Computed values

Formula & Space group & Case & Theory & Remark & Result \\
\hline
magnesium copper zinc oxide (MgCu$_{2}$Zn$_{3}$O$_{6}$) & P31m & - & DFT-r2SCAN & - & stiffness matrix element C13 111.8 GPa; stiffness matrix element C33 220.5 GPa; stiffness matrix element C44 11.71 GPa; largest local spin magnetic moment μ$_{spin}$ 0.649 μ_B; Poisson's ratio (Hill) 0.427; aggregate compressional wave velocity V$_{P}$ 5.733 km/s \\
platinum arsenide (PtAs) & P6$_{3}$/mmc & - & AM05 & - & stiffness matrix element C13 121.3 GPa; stiffness matrix element C33 328.4 GPa; stiffness matrix element C44 13.80 GPa; Poisson's ratio (Hill) 0.420 \\
YNbO4 & I41/amd & - & DFT-PBEsol & - & stiffness matrix element C13 85.13 GPa; stiffness matrix element C33 269.1 GPa; stiffness matrix element C44 30.61 GPa; Poisson's ratio (Hill) 0.358; aggregate compressional wave velocity V$_{P}$ 6.370 km/s; speed of sound (shear waves, polycrystal) 2.999 km/s \\
NiAs-type SnPt & - & - & DFT-PBEsol & - & stiffness matrix element C13 95.98 GPa; stiffness matrix element C33 306.7 GPa; stiffness matrix element C44 64.50 GPa; Poisson's ratio (Hill) 0.354; aggregate compressional wave velocity V$_{P}$ 4.024 km/s; speed of sound (shear waves, polycrystal) 1.912 km/s \\
YBO3 & R-3c & - & DFT-PBEsol & - & stiffness matrix element C13 107.4 GPa; stiffness matrix element C33 160.7 GPa; stiffness matrix element C44 60.85 GPa; optical transition energy (median) 10.14 eV; Poisson's ratio (Hill) 0.327; aggregate compressional wave velocity V$_{P}$ 7.290 km/s \\
hafnium carbide (Hf$_{2}$C) & P-3m1 & - & DFT-PBEsol & - & stiffness matrix element C13 62.67 GPa; stiffness matrix element C33 274.1 GPa; stiffness matrix element C44 33.13 GPa; Poisson's ratio (Hill) 0.288; aggregate compressional wave velocity V$_{P}$ 4.302 km/s; speed of sound (shear waves, polycrystal) 2.347 km/s \\
Mo$_{3}$VS$_{7}$Se & P3m1 & in the NbMo$_{3}$S$_{7}$Se lattice & r²SCAN+D3(BJ) & - & stiffness matrix element C13 7.18 GPa; stiffness matrix element C33 45.60 GPa; stiffness matrix element C44 14.78 GPa; largest local spin magnetic moment μ$_{spin}$ 0.987 μ_B; Poisson's ratio (Hill) 0.211 \\
mercury cadmium sulfide (Hg$_{2}$Cd$_{5}$S$_{7}$) & I-4m2 & - & DFT-PBEsol & - & stiffness matrix element C13 54.79 GPa; stiffness matrix element C33 73.00 GPa; stiffness matrix element C44 25.66 GPa; Poisson's ratio (Hill) 0.372; aggregate compressional wave velocity V$_{P}$ 3.851 km/s; speed of sound (shear waves, polycrystal) 1.740 km/s \\
intermetallic CrFe$_{5}$Pd$_{2}$ & I4/mmm & - & rVV10 & doubtful & stiffness matrix element C13 99.60 GPa; stiffness matrix element C33 192.7 GPa; stiffness matrix element C44 110.3 GPa; largest local spin magnetic moment μ$_{spin}$ 2.328 μ_B; MAE (positive for easy axis) 0.108 meV/atom; K$_{MCA}$ (> 0 for an easy axis) 1.363 MJ/m³ \\
Bi$_{2}$Sr$_{3}$S$_{4}$Te$_{2}$ & R-3m & - & rVV10 & - & stiffness matrix element C13 26.40 GPa; stiffness matrix element C33 53.54 GPa; stiffness matrix element C44 25.69 GPa; Poisson's ratio (Hill) 0.254 \\
potassium aluminum hydride (K$_{2}$AlH$_{5}$) & P4/mmm & - & DFT-r2SCAN & - & stiffness matrix element C13 11.66 GPa; stiffness matrix element C33 66.10 GPa; stiffness matrix element C44 17.92 GPa; Poisson's ratio (Hill) 0.205; aggregate compressional wave velocity V$_{P}$ 5.426 km/s; speed of sound (shear waves, polycrystal) 3.304 km/s \\
W$_{2}$Mo$_{2}$S$_{7}$Te & P3m1 & - & GFN1-xTB (tight binding) & doubtful: it relaxed to a cell whose proportions differ from the given one's by over 8% & stiffness matrix element C13 15.55 GPa; stiffness matrix element C33 100.2 GPa; stiffness matrix element C44 11.81 GPa; Poisson's ratio (Hill) 0.261 \\
FrCrTe2 & R-3m & on the lattice of FrCrSe2 & DFT-PBEsol & - & stiffness matrix element C13 72.09 GPa; stiffness matrix element C33 135.0 GPa; stiffness matrix element C44 56.15 GPa; largest local spin magnetic moment μ$_{spin}$ 2.899 μ_B; Poisson's ratio (Hill) 0.339; aggregate compressional wave velocity V$_{P}$ 3.802 km/s \\
CdFeRh4Al2 & P4/mmm & - & DFT-r2SCAN & - & stiffness matrix element C13 147.7 GPa; stiffness matrix element C33 298.4 GPa; stiffness matrix element C44 110.4 GPa; largest local spin magnetic moment μ$_{spin}$ 3.458 μ_B; Poisson's ratio (Hill) 0.293; aggregate compressional wave velocity V$_{P}$ 5.905 km/s \\
yttrium indium fluoride (YInF$_{6}$) & R-3 & - & DFT (LDA) & doubtful: it relaxed to a cell whose proportions differ from the given one's by over 8% & stiffness matrix element C13 47.10 GPa; stiffness matrix element C33 93.87 GPa; stiffness matrix element C44 31.52 GPa; Poisson's ratio (Hill) 0.348; aggregate compressional wave velocity V$_{P}$ 3.994 km/s; speed of sound (shear waves, polycrystal) 1.928 km/s \\
intermetallic MnRu$_{2}$In$_{3}$ & P4/mmm & - & DFT (LDA) & - & stiffness matrix element C13 140.8 GPa; stiffness matrix element C33 223.9 GPa; stiffness matrix element C44 97.73 GPa; largest local spin magnetic moment μ$_{spin}$ 2.902 μ_B; MAE (positive for easy axis) -0.078 meV/atom; K$_{MCA}$ (> 0 for an easy axis) -0.796 MJ/m³ \\